{"formula": "Mg2HgZnSeTe3", "sg": "#38", "xc": "PET-OMat-S (machine-learned potential)", "B0 [GPa]": 38}
{"formula": "Mg2LaInSi", "sg": "#107", "xc": "PET-MAD-S 1.6 (machine-learned potential)", "B0 [GPa]": 61}
{"formula": "La5Pb2O12", "sg": "#12", "xc": "SevenNet-0 (machine-learned potential)", "B0 [GPa]": 109}
{"formula": "Fe3As", "sg": "#194", "xc": "HSE06 hybrid DFT", "B0 [GPa]": 130}